Calculated properties

When Hf on Zr's site in amorphous Cu50Zr50 (mean over sites) is calculated with r²SCAN (remark: not checked against measurements; a learned potential made the glass; only 1 site gave a value; sites were chosen for an easy hop of the host's atom), the impurity–vacancy binding energy with a neighboring V_Zr (positive values mean attraction) is -0.09 eV and the hopping barrier to a neighbouring vacant Zr site is 0.42 eV.